Calculated properties

Calculations on tetragonal BiBrO in #129 with PBE+D3(BJ) yield a low-frequency dielectric constant of 40.

With r2SCAN, we obtain for ScFeBC in P4mm a mean density of states in a window of roughly ±0.2 eV centred on EF of 0.440 states/eV per atom, a spin polarization ratio near the Fermi energy of -40.53 % and a largest local magnetic moment (spin contribution) of 1.842 μB.